Simulation summary

compound, system, method, remark, result
"m-Hf0.5Zr0.5O2 (001) slab in vacuum (P21/c, 6 cation layers)", "Hf and Zr alternating by plane, 2×1 in-plane cell, bare surfaces, substitutional Dy on Hf (2) and O vacancies (1) per 53 Å² cell, dopants in the middle of the film", PBEsol on r²SCAN+rVV10 geometries, not checked against measurements, "ΔE_sol per Dy, C-type Dy2O3 → m-HfO2 0.543 eV per Dy"
unsupported 6-cation-layer ZrO2 (101) slab cleaved from the tetragonal P42/nmc phase, "both faces clean, 1 O vacancy and 2 substitutional Dy (Zr site, mid-film) per 45 Å² cell, (hkl) in the 3.6 × 3.6 × 5.2 Å setting", LDA on r²SCAN+rVV10 geometries, not checked against measurements; the doped film is only metastable, "ΔE_sol per Dy, C-type Dy2O3 → m-ZrO2 -0.218 eV per Dy; size of the change in the vacuum-level discontinuity caused by doping 0.04 eV"